We ran MP2 (PySCF) on the reaction HF + F3Si–OSiF3 → products and found that its energy change of the reaction is -0.093 eV. When the reaction HF + H3Si–OH → products is calculated with CCSD(T) (PySCF, jul-cc-pV(D+d)Z), the reaction barrier is 0.760 eV. We ran r2SCAN (VASP, relaxed, k points: 3) on a-Ti0.50Si0.50/Si (wide contact sample 3, dopant: Ga_Si, plane 5, site 3, NN: 4 Si) and found that its ΔE_seg (bulk reference) is -0.7 eV, its electron barrier height shift is 0.395 eV and its dopant-induced volume change is 1.69 Å3. When the Σ19(331) boundary in copper is calculated with r²SCAN, the γ_GB is 0.92 J/m2 and the excess volume is 0.262 angstrom. We ran r²SCAN on In for Ge in plane 1 (site 3, with 1 Ti, 2 Ge and 1 Si as neighbours) at a contact of amorphous Ti0.33(Si,Ge)0.67 on Si0.5Ge0.5, sample 2 and found that its dopant-induced volume change is 1.93 Å3, its energy change remaining after removal of the dopant is -0.00022 eV and its absolute residual volume change after dopant removal is 0.040 Å3. When a (10-13) GB in Ru with O inserted in interstice 1 is calculated with r²SCAN, the excess volume is 0.447 angstrom and the area-specific resistance (ASR) is 0.588 fΩ m². We ran the mean of r2SCAN and BEEF-vdW on O/Pd(1 ML)/Ir(111) and found that its oxygen adsorption energy (θ = 1/4 ML) is -1.03 eV, its oxygen adsorption energy for the coverage step from 1/4 to 1/2 ML is -0.34 eV, its ΔΦ at 1/4 ML is 0.84 eV, its ν_⊥(O) at 1/4 ML is 460 cm-1 and its energy change on swapping the surface and subsurface layers under oxygen is 0.035 eV/atom. When the insertion SiHCl + FH2Si–NH2 → FH2Si–SiHCl–NH2 is calculated with CCSD(T) (PySCF, basis: cc-pV(T+d)Z), the ΔE‡_ins is -20.08 kJ/mol. When Si migration along the Si³⁺–O–Si³⁺ path at the Si(110)/SiO2 interface (model B, across 27, Si–O–Si bond angle 138°) is calculated with HSE, the energy of formation relative to the atom in the silicon crystal is 3.63 eV. We ran LDA (CP2K, on a learned potential's structure, mesh ang: 28, transmission mesh ang: 130) on a Σ17(530) grain boundary in molybdenum containing an interstitial oxygen impurity at site 1 and found that its area-specific resistance (ASR) is 0.953 fΩ m². We ran RPA (VASP) on oxygen on Pd(111) at +5% strain and found that its oxygen adsorption energy (θ = 1/4 ML) is -1.53 eV. We ran HSE06 (VASP, on relaxed structures, force limit: 0.02) on Si migration along NH–Si⁴⁺–O (NH substituting for O) at the Si(001)/SiO2 interface (model A, around site 28, Si–O–Si angles 148° and 148°) and found that its energy barrier for the hop is 0.77 eV. When a Σ11(332) Mo grain boundary with S segregated to interstitial site 2 is calculated with r²SCAN, the average segregation energy per defect is -2.44 eV, the γ_GB is 0.27 J/m2, the excess volume is 0.677 angstrom and the area-specific resistance (ASR) is 1.213 fΩ m². When Sn for Si in plane 3 (site 4, with 4 Si as neighbours) at a contact of amorphous Ti0.50Si0.50 on Si, sample 15 is calculated with HSE06 with spin–orbit coupling, the ΔE_seg (bulk reference) is -0.11 eV and the electron barrier height shift is -0.02 eV. When P for Ge in plane 4 (site 3, with 1 Ge and 3 Si as neighbours) at a contact of amorphous Ti0.50(Si,Ge)0.50 on Si0.5Ge0.5, sample 6 is calculated with HSE06 with spin–orbit coupling, the ΔE_seg (bulk reference) is -0.72 eV and the electron barrier height shift is -0.640 eV. When O2 on the bare Co(0001) surface is calculated with r2SCAN (our DFT code, free layers: 2, k points: 12, layers: 4), the O2 dissociation barrier height is 0.00 eV, the energy change on dissociative chemisorption of O2 is -5.20 eV and the work function of the surface without the incoming O2 is 5.03 eV.